DFT results

CoSiW (Amm2), uniaxially strained by +0.8% along [010] | PBE | N(E) within ~0.4 eV of EF 0.604 states/eV per atom | strain energy per atom 0.867 meV atom⁻¹ | σ (uniaxial, tension positive) 2.836 GPa
CoNi₃Si₈ (Pmmm), (001) in-plane biaxial strain of +2% | revPBE | N(E) within ~0.4 eV of EF 0.228 states/eV per atom
CHf₆N₅ (C2/m), uniaxially strained by -1.6% along [100] | r²SCAN | N(E) within ~0.4 eV of EF 0.249 states/eV per atom | strain energy per atom 5.288 meV atom⁻¹ | σ (uniaxial, tension positive) -8.938 GPa
MnFePtPd (Pmmm), at 2.5 GPa | PBEsol | N(E) within ~0.4 eV of EF 0.818 states/eV per atom | highest spin magnetic moment among all atomic sites 3.377 Bohr magnetons
Mo₃NbS₄Se₄ (P3m1), (0001) in-plane biaxial strain of +4.5% | GFN1-xTB (tight binding) (remark: doubtful: it relaxed to a cell whose proportions differ from the given one's by over 8%) | N(E) within ~0.4 eV of EF 0.329 states/eV per atom | strain energy per atom 34.00 meV atom⁻¹ | mean biaxial stress (tension positive) 6.082 GPa
O₈V₃Zr (P4̄m2) | r²SCAN | N(E) within ~0.4 eV of EF 0.445 states/eV per atom | spin polarization around the Fermi energy 99.94 % | highest spin magnetic moment among all atomic sites 1.126 Bohr magnetons
Ag₂AuCu₂In₇ (P2), (001) in-plane biaxial strain of -3% | PBEsol | N(E) within ~0.4 eV of EF 0.350 states/eV per atom | mean biaxial stress (tension positive) -3.334 GPa
spinel cobalt orthosilicate, pressurized to 12 GPa | PBE | N(E) within ~0.4 eV of EF 0.565 states/eV per atom | spin polarization around the Fermi energy -95.88 % | highest spin magnetic moment among all atomic sites 2.583 Bohr magnetons [observed: Co2SiO4 (orthorhombic, Pnma) at ambient pressure: ordered moment = 3.3 μB (for Co, 4.2 K)]